Computed values

| formula | space group | system | functional | remark | result |
|---|---|---|---|---|---|
| aqueous cleavage of the Ge-Si bond of GeH-Si at a corner of a ten-atom cage cut from silicon and capped with H, as on a (111) face, with Si elsewhere (a cluster model of SiGe) by water | - | extra explicit H2O: 3, medium: pure water, mechanism: direct with no adduct | r2SCAN-D4/SMD//B3LYP-D4 | this method missed its lab check; ωB97M-V's barriers for Ge and SiGe are far above those from measured etch rates | Gibbs energy barrier at 25 °C (largest rise from the reactants or any minimum reached first) 190.5 kJ/mol; log10 of the Eyring rate per bond in s⁻¹ (25 °C, in pure water) -20.6 |
| tungsten disilicide | I4/mmm | solute Mg atoms, chemical potentials bounded by the elemental phases or spontaneous vacancy formation, competing compounds not considered | PBEsol on r2SCAN geometries | the same calculation in r2SCAN missed its lab check; may not be converged with the cell's size; this route is in doubt | equilibrium activation energy of diffusion by Si vacancies, from its most stable site (W-rich) 2.51 eV; equilibrium activation energy of diffusion by Si vacancies, from its most stable site (Si-rich) 3.18 eV |
| dissociation of adsorbed SiCl2SiCl3 to adsorbed SiCl3 and SiCl2 on Si-terminated TiSi(210) (lattice constants b < c < a) | - | - | harmonic transition-state theory on RPBE//rev-vdW-DF2 | an earlier saddle may be higher | log10 of the forward rate constant in s⁻¹ (200 °C) 2.9; log10 of the forward rate constant in s⁻¹ (300 °C) 4.5; log10 of the forward rate constant in s⁻¹ (400 °C) 5.7; log10 of the backward rate constant in s⁻¹ (300 °C, per site at unit coverages) 2.0 |
| wurtzite gallium nitride | - | Na_Ga center, charge 0, spin 1, about Cs symmetry, nucleus: Ga with 4 N at 1.89 to 1.98 Å, 4.8 Å from the atom with the most spin, mean of 3 alike | r2SCAN on HSE06 geometries | the isotropic part lacks core polarization; in a test radical the isotropic part was over 25% off the all-electron value | isotropic ⁶⁹Ga hyperfine coupling a -11.6 MHz; axial ⁶⁹Ga hyperfine coupling b (A∥ = a + 2b) 0.52 MHz |